Simulation summary

compound  symmetry  case  method  remark  result
hexagonal lanthana  -  Sb substitutional on La (SbLa), net magnetization 0 μB (q = +2), 1 μB (q = +1), metastable geometry for q = +2  DFT-HSE06  one charge is never the lowest (negative U)  mass-weighted displacement ΔQ between charge states +2 and +1 4.59 amu^½ Å; maximum displacement of any atom between the q = +2 and q = +1 geometries 0.45 Å
HfZrO4  Pc  Sr on Hf's site, net spin 1 μB at charge +1 and 0 μB at charge 0  HISS  the same atoms are lower as another defect  mass-weighted displacement ΔQ between charge states +1 and 0 2.87 amu^½ Å; maximum displacement of any atom between the q = +1 and q = 0 geometries 0.20 Å
wurtzite AlN  P63mc  Au on Al's site, net spin 1 μB at charge -1 and 0 μB at charge -2  DD-r2SCAN  -  mass-weighted displacement ΔQ between charge states -1 and -2 3.08 amu^½ Å; maximum displacement of any atom between the q = -1 and q = -2 geometries 0.25 Å
interstitial O near the a-ZrO₂/a-Al₂O₃ interface  -  d = 5.3 Å into a-ZrO₂ (interface 1), coordination 1 O + 2 Zr for charge +2 and 3 Zr for charge -2  DFT-HSE06  one site in one model; not converged with the cell's size; its depth differs with its charge; this method missed its lab check; includes rebonding  mass-weighted displacement ΔQ between charge states 0 and -2 25.9 amu^½ Å
4H-silicon carbide  P6₃mc  complex of an O substitutional on C and a Sc substitutional on Si (OC–ScSi), on a hexagonal C lattice site and a quasi-cubic Si lattice site, total spin moment 1 μB in the 0 charge state and 0 μB in the -1 charge state  DD-r2SCAN  -  mass-weighted displacement ΔQ between charge states 0 and -1 1.53 amu^½ Å; maximum displacement of any atom between the q = 0 and q = -1 geometries 0.23 Å
rhombohedral LaAlO3  R-3c  Ca on La's site, net spin 1 μB at charge 0 and 0 μB at charge -1  DFT-HSE06  -  mass-weighted displacement ΔQ between charge states 0 and -1 3.56 amu^½ Å; maximum displacement of any atom between the q = 0 and q = -1 geometries 0.23 Å
bixbyite indium(III) oxide  Ia3̄  Ir substitutional on In (IrIn), 6-coordinate In site, mean In–O bond length 2.18 Å, spin-only moments 1 μB (charge +1) and 0 μB (charge 0)  DD-r2SCAN  -  mass-weighted displacement ΔQ between charge states +1 and 0 1.38 amu^½ Å; maximum displacement of any atom between the q = +1 and q = 0 geometries 0.10 Å
theta-aluminum oxide  C2/m  N substitutional on O (NO), 3-fold Al-coordinated O site, mean distance 1.79 Å, total magnetic moment 1 μB for q = 0 and 0 μB for q = -1, metastable configuration for q = -1  DFT-HSE06  -  mass-weighted displacement ΔQ between charge states 0 and -1 1.34 amu^½ Å; maximum displacement of any atom between the q = 0 and q = -1 geometries 0.15 Å